DFT results

Calculations on rhombohedral AlPtCaBa (No. 160) with r2SCAN+rVV10 yield a formation enthalpy of -0.6 eV atom⁻¹.

With r2SCAN meta-GGA, we obtain for the (0001) face of rocksaline MoMgN2 (outermost layer half a plane of Mg, subsurface N) a surface energy of 2.7 J/m².

Calculations on the (001) surface of Ti3Ni4Sb4 (I-42m) (ending in half a plane of Ni over TiSb2) with r2SCAN meta-GGA yield a workfunction of 4.2 eV.

With r2SCAN with HSE06 band edges, we obtain for Ho on the Pr site (HoPr) in monoclinic Ho3PrS6 (No. 11) (remark: 4f levels left out) a (2+/0) thermodynamic transition level above the valence band edge of 0.06 eV and a (2+/0) thermodynamic transition level below the conduction band edge of 1.73 eV.

With PBE0, we obtain for substitutional O on the N site adjacent to substitutional Ge on the Si site (ON–GeSi) in β-silicon nitride (No. 176) a pair binding energy for Ge_Si⁰ + O_N⁺ ⇌ (Ge_Si-O_N)⁺ (positive = bound) of 0.06 eV.

Calculations on the Ga vacancy adjacent to substitutional Cd on the Ga site (VGa–CdGa) in hexagonal gallium nitride with HSE06 hybrid DFT (remark: Cd_Ga–v_Ga(0) can rearrange into a lower defect; the host may rearrange around Cd_Ga–v_Ga(0); Cd_Ga–v_Ga can rearrange into a lower defect) yield a pair binding energy for Cd_Ga⁻ + V_Ga⁺ ⇌ (Cd_Ga-V_Ga)⁰ (positive = bound) of 1.07 eV.

With r2SCAN with HSE06 band edges, we obtain for substitutional Al on the Ga site (AlGa) in tetragonal iron trigallide (No. 136) (8j position, fractional coordinates 0.34, 0.34, 0.26, at the defect's most favourable allowed chemical potentials) a formation energy at the VBM for charge state 0 of -0.01 eV and a formation energy at the VBM for charge state -2 of 2.47 eV.

With r2SCAN meta-GGA, we obtain for the neutral N vacancy (VN) in monoclinic NbCa2N3 (No. 15) (Wyckoff site 8f, x = 0.14, y = 0.44, z = 0.06, N-rich chemical potential) an E_form of 3.4 eV.

Calculations on Sn in dilute solid solution in cubic Mo4ZrSc (No. 216) with r2SCAN meta-GGA (remark: it replaces Mo; with a chemical potential of 0.0 eV for the replaced atom) yield an enthalpy of dissolution of the solute from its elemental form of -0.17 eV.

With r2SCAN meta-GGA, we obtain for the (101) face of tetragonal VTi3La2O10 (No. 119) (outermost layer TiO, subsurface O and O) a workfunction of 2.4 eV.

Calculations on the S vacancy (VS) in monoclinic Ge2SeS (No. 11) (at the allowed chemical potentials that minimize its formation energy) with r2SCAN+rVV10 with HSE06 band edges yield a formation energy at the VBM for charge state +2 of 1.02 eV, a formation energy at the VBM for charge state +1 of 1.48 eV and a formation energy at the VBM for charge state 0 of 1.80 eV.

With r2SCAN meta-GGA, we obtain for the random-alloy phase of Zr0.5Hf0.5O2 (No. 61) an average Hf–O nearest-neighbor distance of 2.15 Å and an average Zr–O nearest-neighbor distance of 2.16 Å.

With r2SCAN with HSE06 band edges, we obtain for substitutional Sb on the U site (SbU) in cubic uranium(VI) oxide (No. 221) (at the chemical potentials of the host's decomposition phases) (remark: The perfect crystal gains by a distortion that a defect or a carrier set off in another calculation, so it is probably unstable at 0 K, and these numbers are for the undistorted form) a formation energy at the VBM for charge state -1 of 2.86 eV.

With r2SCAN+rVV10 with HSE06 band edges, we obtain for Al on the Te site (AlTe) in tetragonal AlAuTe2 (No. 84) (at the allowed chemical potentials that minimize its formation energy) (remark: further charges may be stable; From another starting structure this defect rearranged the whole cell, so a lower form exists, its energies are upper limits, and its levels may be wrong) a defect formation energy with E_F halfway between the VBM and CBM of 2.01 eV.

Calculations on substitutional Mg on the Hf site adjacent to substitutional Lu on the Hf site (MgHf–LuHf) in monoclinic hafnia (No. 14) with r2SCAN meta-GGA (remark: the host may rearrange around Lu_Hf–Mg_Hf(0); the host may rearrange around Lu_Hf–Mg_Hf(-1)) yield a (0/-) thermodynamic transition level above the valence band edge of 0.36 eV.

With HSE06 hybrid DFT, we obtain for the (101) face of orthorhombic tin sesquiselenide (No. 62) (outermost layer Sn, subsurface half a plane of Se and Se, from the bulk band edges) an electron affinity of 4.2 eV.